First-principles data

compound  symmetry  case  method  energy relative to the unstrained structure [meV/atom]  mean in-plane stress (negative in compression) [GPa]
Ca₂SiCO₆  R32  (0001) plane strained biaxially by +1.2%  SevenNet-l3i5 (machine-learned potential)  1.795  1.755